Calculated properties

crystal & system & theory & remark & initial-state O 1s binding-energy shift (relative to its element's mean in the defect-free film) [eV] & initial-state O 1s binding-energy shift (relative to the same atom without the defect) [eV] \\
\hline
amorphous InGaZnO4 of low density (5.53 g/cm³) & O atom (bonded to 1 In, 1 Ga and 1 Zn; 3.50 Å from the defect) at interstitial H (charge +1; as a hydroxyl; nearest metals Ga at 2.3 Å, In at 2.8 Å, In at 2.9 Å, In at 3.2 Å and In at 3.3 Å) & r2SCAN & not checked against measurements; a learned potential made the glass; without the cell's charged background, about 0.2 eV higher per unit of positive charge; with the core hole its sign may differ & -0.32 & 0.11 \\
amorphous oxide of In and Zn in the atomic ratio 1:3 & O atom (bonded to 1 In and 3 Zn; 2.63 Å from the defect) at an O vacancy (charge +2; the missing O was bonded to 3 In and 1 Zn; nearest metals In at 2.0 Å, In at 2.2 Å, In at 2.6 Å, Zn at 2.8 Å and Zn at 2.9 Å) & r2SCAN & not checked against measurements; a learned potential made the glass; includes a lasting rearrangement of the glass; without the cell's charged background, about 0.2 eV higher per unit of positive charge; with the core hole its sign may differ & 0.37 & 0.22 \\